Computed values

crystal  symmetry  system  theory  remark  result
diamond (carbon)  -  P at a substitutional site  hybrid DFT (HSE06)  this method missed its lab check on levels  zero-phonon line for hole capture in charge state 0 4.66 eV; Franck-Condon shift dFC for capture of a hole by a center of charge 0 0.09 eV; mean phonon energy of the q → q + 1 hole-capture transition with q = 0 107 meV; Huang–Rhys factor S (lower bound, hole capture, q = 0) 0.9; classical activation barrier to radiationless hole capture at a centre of charge 0 55.60 eV; PL peak position for radiative hole capture by the 0 charge state 4.57 eV
GaAl7N8  Cm, #8  O interstitial, chemically ordered alloy  DD-RSH-CAM  a lower state may be missing; this method missed its lab check on levels  ZPL position for electron capture by a center of charge +1 4.25 eV; relaxation energy E_rel (electron capture, initial charge +1) 1.36 eV; avg. phonon energy (e⁻ capture at q = +1) 83 meV; classical CC-diagram barrier to nonradiative electron trapping by a defect of charge +1 1.52 eV; vertical emission energy for radiative electron capture by the +1 state 2.88 eV; spectral width of the emission at T = 300 K (e⁻ capture, initial q = +1) 0.83 eV
4H-SiC  P63mc  Au on Si's site, on the 2b site with 4 C neighbours at a mean 1.89 Å  DD-RSH-CAM  -  zero-phonon line for hole capture in charge state -1 1.71 eV; Franck-Condon shift dFC for capture of a hole by a center of charge -1 0.25 eV; mean phonon energy of the q → q + 1 hole-capture transition with q = -1 85 meV; Huang–Rhys factor S (lower bound, hole capture, q = -1) 3.0; classical activation barrier to radiationless hole capture at a centre of charge -1 2.10 eV; PL peak position for radiative hole capture by the -1 charge state 1.45 eV
Si2ON2  Cmc21  B on N's site  hybrid DFT (HSE06)  -  ZPL position for electron capture by a center of charge 0 3.42 eV; relaxation energy E_rel (electron capture, initial charge 0) 0.96 eV; avg. phonon energy (e⁻ capture at q = 0) 95 meV; HR factor S, lower limit (e⁻ capture, charge state 0) 10.1; classical CC-diagram barrier to nonradiative electron trapping by a defect of charge 0 1.57 eV; vertical emission energy for radiative electron capture by the 0 state 2.46 eV
anatase titania  I41/amd, #141  Mn at the Ti position  DD-RSH-CAM  this method missed its lab check on levels  ZPL position for electron capture by a center of charge 0 2.65 eV; relaxation energy E_rel (electron capture, initial charge 0) 1.29 eV; avg. phonon energy (e⁻ capture at q = 0) 89 meV; HR factor S, lower limit (e⁻ capture, charge state 0) 14.6; classical CC-diagram barrier to nonradiative electron trapping by a defect of charge 0 0.36 eV; vertical emission energy for radiative electron capture by the 0 state 1.36 eV
β-silicon nitride  -  Be at the Si position  r2SCAN with HSE06 band edges  -  ZPL position for electron capture by a center of charge -1 4.01 eV; relaxation energy E_rel (electron capture, initial charge -1) 0.79 eV; avg. phonon energy (e⁻ capture at q = -1) 96 meV; HR factor S, lower limit (e⁻ capture, charge state -1) 8.2; classical CC-diagram barrier to nonradiative electron trapping by a defect of charge -1 3.27 eV; spectral width of the emission at T = 300 K (e⁻ capture, initial q = -1) 0.67 eV
cadmoselite (cadmium selenide)  -  W interstitial  hybrid DFT (HSE06)  a lower state may be missing; this method missed its lab check on levels  zero-phonon line for hole capture in charge state +2 1.35 eV; Franck-Condon shift dFC for capture of a hole by a center of charge +2 0.66 eV; mean phonon energy of the q → q + 1 hole-capture transition with q = +2 15 meV; Huang–Rhys factor S (lower bound, hole capture, q = +2) 44.5; classical activation barrier to radiationless hole capture at a centre of charge +2 0.18 eV; PL peak position for radiative hole capture by the +2 charge state 0.69 eV
trigonal Te  P3121  interstitial Ni  hybrid DFT (HSE06)  an unsure finite-size correction; a lower state may be missing; this method missed its lab check on levels  zero-phonon line for hole capture in charge state 0 0.49 eV; Franck-Condon shift dFC for capture of a hole by a center of charge 0 0.21 eV; mean phonon energy of the q → q + 1 hole-capture transition with q = 0 14 meV; Huang–Rhys factor S (lower bound, hole capture, q = 0) 14.9; classical activation barrier to radiationless hole capture at a centre of charge 0 0.09 eV; PL peak position for radiative hole capture by the 0 charge state 0.28 eV